[HSE06 ΔSCF on r2SCAN+rVV10 geometries] (0001)-oriented wurtzite-phase ZnO, surface-hydroxylated to 5.6 bridging OH groups/nm², Br atom (in Br3Sn; bonded to Sn) of the adsorbed product of the step O-H* + SnBr4 → O-SnBr3* + HBr, coverage = 0.92/nm2 (remark: not checked against measurements; the slab has an unscreened polarization field; the product may have lower forms; less sure, as electrons probably drifted into a level that the hole pulls down): core-level Br 3d5/2 binding-energy shift (relative to Br bonded to Sn in gaseous SnBr4) = -3.39 eV
[LDA] polar o-Hf0.5Zr0.5O2 co-doped on the cation sublattice with Al (6.25%) and Ta (6.25%), ε = -2% (biaxial), (001) film, Hf14Zr14Al2Ta2O64 SQS supercell, uniform P reversal, spacer and polar layers trading places (remark: not checked against measurements): switching barrier = 60.5 meV per formula unit, energy of the reversed state relative to the start, with the dopants left in place = 9.0 meV per formula unit, spontaneous polarization (half the charge switched along c) = 59.0 μC/cm²
[r2SCAN] amorphous In-Ga-Zn oxide (In:Ga:Zn = 1:3:6), Zn atom (bonded to 3 O; 2.49 Å from the defect) at interstitial H (charge -1; as a hydroxyl; nearest metals Zn at 2.3 Å, Zn at 2.5 Å, Ga at 2.6 Å, Ga at 2.6 Å and Zn at 2.7 Å) (remark: not checked against measurements; a learned potential made the glass; it may ionize in a larger cell; metals trap two of the electrons, and in HSE06 such forms are almost never as stable as charge +1; without the cell's charged background, about 0.2 eV higher per unit of positive charge; with the core hole its sign may differ): initial-state Zn 1s binding-energy shift (relative to its element's mean in the defect-free film) = 0.45 eV, initial-state Zn 1s binding-energy shift (relative to the same atom without the defect) = -0.38 eV
[PBEsol on HSE06 geometries] GaN, K_{Ga} center, charge +1, spin 3/2, about Cs symmetry, nucleus: Ga with 4 N at 1.93 to 1.95 Å, 1.95 Å from the atom with the most spin (remark: a state with opposed spins is lower; the ground state is unsure; the isotropic part lacks core polarization): isotropic ⁶⁹Ga hyperfine coupling a = -23.7 MHz, axial ⁶⁹Ga hyperfine coupling b (A∥ = a + 2b) = -0.47 MHz
[r2SCAN with semicore states] Ga-Zn-O in the amorphous phase (Ga:Zn at. ratio 1:2), O atom (bonded to 1 Ga and 3 Zn at 1.88 to 2.09 Å), no defects, quench #3 (remark: such values missed their lab check; a learned potential made the glass): quadrupole coupling C_Q of ¹⁷O = -2.61 MHz
[r2SCAN with HSE06 band edges] tetragonal perovskite TiBaO3, Ir_{Ba} center, at the chemical-potential limit giving the lowest formation energy, Δμ(Ir) = 0 eV, Δμ(Ba) = -5.45 eV (elemental references) (remark: the perfect host is probably unstable at 0 K; not checked against measurements): formation energy with Fermi level at valence band top (charge +4) = -2.49 eV, formation energy with Fermi level at valence band top (charge +3) = -1.58 eV, formation energy with Fermi level at valence band top (charge +2) = -0.37 eV, formation energy with Fermi level at valence band top (charge +1) = 1.00 eV, formation energy with Fermi level at valence band top (charge 0) = 3.31 eV, formation energy with Fermi level at valence band top (charge -1) = 5.81 eV
[harmonic transition-state theory on rev-vdW-DF2] reaction SiH3CH3* → SiH2CH3* + H* on Si-terminated IrSi(011) (axes b < a < c) precovered with 2.5 CH2CHCH2 per nm², surface cell area 1.57 nm² (remark: this method missed its lab check on clean surfaces' barriers): log10 of the forward rate constant in s⁻¹ (200 °C) = 9.1, log10 of the forward rate constant in s⁻¹ (300 °C) = 9.4, log10 of the forward rate constant in s⁻¹ (400 °C) = 9.7, log10 of the backward rate constant in s⁻¹ (300 °C, per site at unit coverages) = -6.1
[r2SCAN+rVV10//rev-vdW-DF2] surface reaction MoO2Br2(ads) + H(ads) → MoO2Br(ads) + HBr(ads) on Mo(321) bearing 10.8 preadsorbed H per nm², surface cell area 1.11 nm² (remark: the same calculation in rev-vdW-DF2 missed its lab check on clean surfaces' barriers; it may split as it lands; a ligand has nearly left the adsorbed molecule; the layer rearranges into a higher form than its reference, and a lower one may exist; close to its periodic image, so may depend on the cell's size; the path's real top is probably higher; only an estimate, as no saddle converged): activation barrier from the separately adsorbed reactants = 2.19 eV
[r2SCAN+rVV10] unsupported 8-cation-layer Hf0.5Zr0.5O2 (100) slab cleaved from the tetragonal P42/nmc phase, indexed with a = 3.6 Å, b = 3.6 Å, c = 5.2 Å, Hf and Zr on alternating planes, each surface with 1 NH in place of O per 37 Å² (remark: not checked against measurements; it may have no barrier to the lower form; only metastable): mean cation Bader charge in cation layer 1 (counted from the surface, mean of both faces) = 2.56 e, mean cation Bader charge in cation layer 2 (counted from the surface, mean of both faces) = 2.61 e, mean cation Bader charge in cation layer 3 (counted from the surface, mean of both faces) = 2.67 e, mean cation Bader charge in cation layer 4 (counted from the surface, mean of both faces) = 2.68 e
[r2SCAN] hydrogen diffusion along the (20-21)[1-210] symmetric tilt grain boundary in hexagonal close-packed ruthenium (remark: this method missed its lab check): energy of the substitutional H above the most stable state of H there = 1.59 eV, energy of the interstitial H above the most stable state of H there = 0.00 eV
[r2SCAN] InAs (F-43m) with P on 3.12% of the As sites (5.6×10²⁰ cm⁻³), periodic array of neutral dopants, at the undoped r2SCAN+rVV10 lattice, no spin-orbit coupling (remark: not checked against measurements): dopant scattering potential for electrons (rms matrix element times cell volume, between states 0.90 Å⁻¹ apart and 1.27 eV from the band edge) = 18 eV Å³
[r2SCAN with HSE06 band edges] rhombohedral perovskite AlLaO3, Fe_{Al} center, chemical potentials referenced to the elemental phases (remark: not checked against measurements): formation energy with Fermi level in mid gap = 4.54 eV, most stable charge with Fermi level in mid gap = 0.00 e